PBEsol on r2SCAN geometries gives the stacking fault (1,2) on (0001) in SiC (P6_3mc, no. 186) (4H polytype, Zhdanov symbol read in the direction of the Si-terminated face) (remark: not checked against measurements) a fault energy per unit area of 14.5 mJ/m².
HSE06 on r2SCAN geometries predicts that the intrinsic stacking fault on (111) in C (Fd-3m, no. 227) has a fault energy per unit area of 315 mJ/m².
LDA on r2SCAN geometries gives the coherent twin boundary on (111) in CdTe (F-43m, no. 216) (rotation-type twin, biaxially compressed by 2% in the fault plane) (remark: not checked against measurements) a fault energy per unit area of 5.1 mJ/m².
r2SCAN meta-GGA gives the antiphase boundary on (110) in RuAl (Pm-3m, no. 221) (nominal translation 1/2[1-11], laterally offset from the ideal structure, under 3% out-of-plane compression, accounting for work against that fixed stress) (remark: this method missed its lab check) a fault energy per unit area of 821 mJ/m².
PBEsol on r2SCAN geometries predicts that the intrinsic stacking fault on (111) in a random fcc Ag0.917Zn0.083 alloy (without segregation) (remark: the same calculation in r2SCAN missed its lab check) has a stacking fault energy of 15.7 mJ/m².
PBEsol on r2SCAN geometries gives the I2 stacking fault on (0001) in CdS (P6_3mc, no. 186) (biaxially stretched by 2% in the plane) (remark: not checked against measurements) a fault energy per unit area of 12.6 mJ/m².
PBEsol on r2SCAN geometries gives the coherent twin boundary on (111) in GaAs (F-43m, no. 216) (rotation-type twin, biaxially compressed by 2% in the fault plane) (remark: not checked against measurements) a fault energy per unit area of 15.4 mJ/m².
r2SCAN meta-GGA predicts that the intrinsic stacking fault on (111) in Al (Fm-3m, no. 225) (3% out-of-plane compression, with work against the resulting constant stress counted in the energy) (remark: not checked against measurements) has a fault energy per unit area of 182 mJ/m².
r2SCAN meta-GGA predicts that the inversion domain boundary of the type IDB* on (11-20) in InAs (P6_3mc, no. 186) (remark: not checked against measurements) has a fault energy per unit area of 179 mJ/m².
LDA on r2SCAN geometries predicts that the intrinsic stacking fault on (111) in Ru (Fm-3m, no. 225) has a fault energy per unit area of -602 mJ/m².
RPBE on r2SCAN geometries gives the I2 stacking fault on (0001) in Re (P63/mmc) (remark: not checked against measurements) a fault energy per unit area of 200 mJ/m².
HSE06 on r2SCAN geometries gives the intrinsic stacking fault on (111) in BN (F-43m) (with 10×10²⁰ free holes per cm³) (remark: not checked against measurements; the cell has little or no gap) a fault energy per unit area of 203 mJ/m².
LDA on r2SCAN geometries gives the superlattice intrinsic stacking fault on (111) in Ni3Si (Pm-3m, no. 221) (R = 1/3[-1-12]) (remark: the same calculation in r2SCAN missed its lab check) a fault energy per unit area of 435 mJ/m².
HSE06 on r2SCAN geometries gives the I1 stacking fault on (0001) in Ge (P63/mmc) (remark: not checked against measurements) a fault energy per unit area of -39.8 mJ/m².
HSE06 on r2SCAN geometries gives the extrinsic stacking fault on (0001) in ZnS (P6_3mc, no. 186) (remark: not checked against measurements) a fault energy per unit area of -9.6 mJ/m².
PBEsol on r2SCAN geometries predicts that the inclusion of four cubically stacked layers on (0001) in InP (P63mc) (both faces together) (remark: not checked against measurements) has a fault energy per unit area of -42.4 mJ/m².
HSE06 on r2SCAN geometries predicts that the antiphase boundary on (110) in GaP (F-43m, no. 216) (with in-plane displacement from the ideal configuration, p-type, carrier density 10×10²⁰ cm⁻³) (remark: not checked against measurements; the cell has little or no gap) has a fault energy per unit area of 455 mJ/m².
r2SCAN meta-GGA gives an intrinsic (111) stacking fault in compositionally disordered zinc-blende Zn0.667Be0.333Se (segregation-free) (remark: this method missed its lab check) a stacking fault energy of 22.3 mJ/m².
r2SCAN meta-GGA predicts that the coherent twin boundary on (111) in Si (Fd-3m, no. 227) (p-type, carrier concentration 2×10²⁰ cm⁻³) (remark: not checked against measurements) has a fault energy per unit area of 17.6 mJ/m².
PBEsol on r2SCAN geometries gives the twin lamella three spacings thick on (111) in ZnSe (F-43m) (both faces together) (remark: not checked against measurements) a fault energy per unit area of 18.9 mJ/m².
r2SCAN meta-GGA gives the extrinsic stacking fault on (111) in Pd (Fm-3m, no. 225) (remark: not checked against measurements) a fault energy per unit area of 158 mJ/m² and an unrelaxed fault energy of 161 mJ/m².
PBEsol on r2SCAN geometries predicts that the coherent twin boundary on (111) in AlAs (F-43m) (a rotation twin, under 3% tensile strain along the plane's normal, counting the work against that constant stress) (remark: not checked against measurements) has a fault energy per unit area of 4.1 mJ/m².
RPBE on r2SCAN geometries gives the I2 stacking fault on (0001) in Sc (P63/mmc) (remark: not checked against measurements) a fault energy per unit area of 165 mJ/m².
LDA on r2SCAN geometries gives the twin lamella three spacings thick on (111) in InSb (F-43m, no. 216) (for the two interfaces together) (remark: not checked against measurements) a fault energy per unit area of 36.6 mJ/m².